First-principles data

Al substituting for Si at the Σ5 (310)[001] symmetric tilt grain boundary in fluorite NiSi2, substituting on the most open Si site, one solute atom per 0.92 nm²; r2SCAN meta-GGA (remark: not checked against measurements); segregation energy relative to a substitutional site in bulk NiSi2 (negative = favorable segregation): 0.93 eV